DFT results

FeV2B2 (P4/mbm, No. 127) by r2SCAN, with independent particles → extinction coefficient κ of the film at a wavelength of 248 nm 2.62, refractive index n of the film at 248 nm 2.18
PtNiF6 (R-3, No. 148) by r2SCAN with the gap of HSE06, with independent particles → extinction coefficient κ of the film at a wavelength of 248 nm 0.56, refractive index n of the film at 248 nm 2.20